First-principles data

AlFeRh₂ (Fm3̄m, No. 225); r2SCAN; magnetic moment per atom 1.13 Bohr magnetons per atom
As₄Fe₃Zn₃ (Cm, No. 8); r2SCAN+rVV10; magnetic moment per atom 0.00 Bohr magnetons per atom
B₃Se (P3̄m1, No. 164); r2SCAN+rVV10; magnetic moment per atom 0.00 Bohr magnetons per atom
Cu₃LaLi₂O₁₂Ru₂ (Pn3̄, No. 201); r2SCAN+U (remark: the magnetic order is undecided); magnetic moment per atom 0.15 Bohr magnetons per atom